Calculated properties

r²SCAN gives cleavage through a sheet of Pb on Mo sites in the (100) plane of Mo (space group Im-3m) (2.52 Pb per nm² or 1 per 4 primitive cells of the plane, neutral cell, cut between atomic planes 1.58 Å apart, with Pb on the relaxed surface after cleaving) (remark: r2SCAN probably overstates the clean faces' magnetism) a Bader charge on Pb of -0.22 e, a shortest lead-molybdenum distance of 3.056 Å and a z(Pb) − z(topmost host atom) of 0.70 Å.